With r²SCAN, we obtain for amorphous In-Ga-Zn-O (In:Ga:Zn = 5:1:6) (defect-free) (remark: such values missed their lab check; a learned potential made the glass) a ¹⁷O C_Q magnitude averaged over sites and over 7 quenched models of 2.94 MHz, a lower end of the range of mean ¹⁷O C_Q magnitudes across 7 quenched samples of 2.65 MHz, a highest per-sample mean magnitude of the ¹⁷O nuclear quadrupole coupling constant C_Q across 7 quenched samples of 3.06 MHz, a 1σ sample-to-sample spread in the mean absolute ¹⁷O quadrupolar coupling constant C_Q across 7 quenched samples of 0.15 MHz, a mean size of the quadrupole coupling C_Q of ⁶⁷Zn, mean over 7 quenched samples of 20.7 MHz and a mean size of the quadrupole coupling C_Q of ⁶⁷Zn, lowest of 7 quenched samples of 20.1 MHz.
Calculations on the 78 O atoms in amorphous gallium zinc oxide with an atomic Ga:Zn ratio of 1:5 (defect-free, quenched sample 3) with r²SCAN (remark: such values missed their lab check; a learned potential made the glass) yield an avg. ¹⁷O QCC magnitude (C_Q, all sites) of 2.94 MHz, a mean absolute value of C_Q (e²qQ/h) for ¹⁷O at the 16 sites bound to 3 metal centres of 4.57 MHz and a mean absolute value of C_Q (e²qQ/h) for ¹⁷O at the 60 sites bound to 4 metal centres of 2.51 MHz.
With HSE06 on r²SCAN geometries, we obtain for the 90 O atoms in amorphous gallium zinc oxide with an atomic Ga:Zn ratio of 1:1 (defect-free, quenched sample 6) (remark: such values missed their lab check; a learned potential made the glass) an avg. ¹⁷O QCC magnitude (C_Q, all sites) of 4.47 MHz, a mean absolute value of C_Q (e²qQ/h) for ¹⁷O at the 66 sites bound to 3 metal centres of 5.07 MHz and a mean absolute value of C_Q (e²qQ/h) for ¹⁷O at the 24 sites bound to 4 metal centres of 2.83 MHz.
Calculations on the 108 O atoms in amorphous indium gallium oxide with an atomic In:Ga ratio of 1:1 (defect-free, quenched sample 5) with HSE06 on r²SCAN geometries (remark: such values missed their lab check; a learned potential made the glass) yield an avg. ¹⁷O QCC magnitude (C_Q, all sites) of 4.57 MHz, a mean absolute value of C_Q (e²qQ/h) for ¹⁷O at the 80 sites bound to 3 metal centres of 5.15 MHz and a mean absolute value of C_Q (e²qQ/h) for ¹⁷O at the 27 sites bound to 4 metal centres of 2.96 MHz.